Simulation summary

With ωB97M-V//r²SCAN+rVV10, we obtain for the ligand transfer O* + TiF4 → O-TiF3* + F*, which hands F to a top Zn atom (originally bonded to 3 O) on bare wurtzite ZnO(10-10) (1.34 nm² cell) (remark: not checked against measurements; the ligand ends on another atom) an energy change from the separated reactants to the product of -2.50 eV.

With a collision-limit estimate on r²SCAN-D4//PBE0-D3(BJ) with Lindemann falloff, we obtain for the gas-phase reaction Al(acac)Cl2 → Al(CH3C(O)CHC(CH2)O)Cl2 + H (acac: acetylacetonate) (remark: not checked against measurements) a log10 of the upper-bound first-order rate constant (s⁻¹) at 300 °C under 100 Pa of N2 of -16.8.

With r²SCAN, we obtain for polar Pca2₁ HfO2 with cation-site fractions of 12.5% Lu and 12.5% Ta (stress-free, one quasi-random Hf24Lu4Ta4O64 cell, uniform polarization reversal with the polar and spacer layers swapping roles) (remark: the same calculation in r2SCAN+rVV10 missed its lab check; another path to the same state is lower; real films switch at far lower fields) an intrinsic Ec from the steepest slope of the path (forward) of 14.9 MV/cm and an Ec,int from the path's maximum slope, backward direction of 20.4 MV/cm.

Calculations on the reaction P-O + H2O → P-OH + H-O of one molecule with one P-O bond in PSG with a cation fraction P/(P + Si) of 1/9 (model Si32P4O74) (at one 1.59 Å bond picked as typical, with the attacked P bonded to 4 O, and the leaving O to 2 P at an angle of 133° to the bond) with r²SCAN+rVV10 (remark: the glass is a bond-switching model) yield a ZPE correction to the energy of the reactant complex (relative to the isolated molecule and pristine glass) of 0.09 eV and a ZPE(products) − ZPE(free reactant molecule) − ZPE(empty glass) of 0.12 eV.

With transition-state theory on ωB97M-V//r²SCAN+rVV10, we obtain for the reaction HfCl4 → HfCl4* (between the inhibitors) at a full inhibitor layer of (dimethylamino)trimethylsilane (bound by SiMe3(NMe2) + H* → SiC3H9* + C2H7N; 3.4 per nm²), less one molecule per cell, on a-InGaZnO4 with an OH site density of 6.9 sites/nm² (1.16 nm² cell, gas at 10 Pa) (remark: not checked against measurements; from a constrained structure, not a true saddle; one patch of a glass that a learned potential made; the slab has a lower form; the top may be a constrained point on the way into the layer; with estimated vibrations) a log10 of the net rate per site in s⁻¹ at 150 °C, ignoring competing reactions of 2.1, a log10 of the net rate per site in s⁻¹ at 250 °C, ignoring competing reactions of 1.6 and a log10 of the net rate per site in s⁻¹ at 350 °C, ignoring competing reactions of 1.3.

With PBEsol ΔSCF on HSE06 geometries, we obtain for an Al atom (bonded to 4 O at 1.74 to 1.86 Å; 2.3 Å from the defect's centre; 4.1 Å into the amorphous Al2O3 from the interface at the N face (000-1) of Al0.25Ga0.75N) at an O vacancy (charge 0; 3.2 Å into the amorphous Al2O3 from the interface at the N face (000-1) of Al0.25Ga0.75N) in a stack of Al2O3 on Al0.25Ga0.75N(0001) (remark: atoms' shifts narrowly missed their lab check; one small model of the interface; the glass has partly ordered; the frozen core made Al's shifts 12% off in test molecules; includes this model's interface dipole) an EB(Al 2p) − ⟨EB⟩(Al 2p inside defect-free Al0.25Ga0.75N) of 0.97 eV, an Al 2p binding energy shift due to initial-state effects, relative to the line averaged over the Al0.25Ga0.75N interior before the defect is introduced of 0.76 eV and a final-state contribution to the Al 2p binding-energy shift relative to the mean line inside defect-free Al0.25Ga0.75N of 0.21 eV.

With PBEsol on r²SCAN+rVV10 geometries, we obtain for a shorted capacitor of tetragonal (P4mm) PbTiO3 (001) between Pt(001) electrodes (17 cation planes thick, ending in TiO2, fcc Pt strained to fit the film, abrupt single-domain model, with Sn in place of all the outermost cations at its top interface) (remark: not checked against measurements; carriers spilled into the film in r2SCAN+rVV10, so barriers and fields reflect a pinned band edge, not the interface) an average electron barrier of the two contacts, poled up minus poled down of 1.07 eV.

With r²SCAN, we obtain for an In atom (bonded to 6 O; 3.44 Å from the defect) at an O vacancy (charge 0; the missing O was bonded to 1 In and 2 Ga; nearest metals Ga at 1.6 Å, Ga at 1.6 Å, In at 2.7 Å, Ga at 3.2 Å and Zn at 3.3 Å) in amorphous In-Ga-Zn oxide (In:Ga:Zn = 2:1:2) (remark: not checked against measurements; a learned potential made the glass; with the core hole its sign may differ) a ΔEB(In 1s, initial state) with respect to the pristine-film In average of -0.08 eV and an initial-state In 1s core-level binding energy shift relative to the same atom in the defect-free structure of -0.10 eV.